Calculated properties

Formula, Space group, Theory, Result
TlCaI3, Cmcm, r2SCAN+rVV10 shifted to the HSE06 gap, absorption threshold for vertical transitions at α = 1 μm⁻¹ 4.37 eV; theoretical onset–gap separation (E_onset − E_gap) 0.29 eV; absorption threshold for vertical transitions at α = 10 μm⁻¹ 4.74 eV; direct absorption coefficient at 589 nm 0.00 per μm; ideal solar conversion efficiency of a 0.5 micron thick PV cell without phonon-assisted absorption 0.0 %
TlZnEr, P6_3/mmc, r2SCAN, zinc electric field gradient (Vzz) 5.07 ×10²¹ V/m²; EFG asymmetry parameter η at the Zn site 0.00; magnitude of e²qQ/h at the Zn site 15.0 MHz; highest Zn NQR frequency 4.49 MHz; thallium electric field gradient (Vzz) 13.8 ×10²¹ V/m²; EFG asymmetry parameter η at the Tl site 0.00